Calculated properties

## Bi2W2O9 (Pbcn), put: donor, on: anion, density: saturated, kelvin: 300, level: hse06-edges, depth: 0.3
py-sc-fermi, on r2SCAN's energies with HSE06's band edges results
remark: with a chosen level of 0.3 eV
log10 of the free electrons per cm³ at 300 K: 16.5
log10 of the dissolved donor atoms per cm³: 18.3
Fermi level at 300 K, below the conduction-band bottom: 0.23 eV

## CaTi2O5 (P21), put: donor, on: anion, density: saturated, kelvin: 300, level: hse06-edges
py-sc-fermi, on r2SCAN's energies with HSE06's band edges results
log10 of the free electrons per cm³ at 300 K: 21.2
Fermi level at 300 K, below the conduction-band bottom: -0.54 eV

## CaSnGeO5 (C2/c), put: donor, on: anion, density: saturated, kelvin: 300, level: hse06-edges
py-sc-fermi, on r2SCAN's energies with HSE06's band edges results
log10 of the free electrons per cm³ at 300 K: 6.8
log10 of the dissolved donor atoms per cm³: 15.0
Fermi level at 300 K, below the conduction-band bottom: 0.71 eV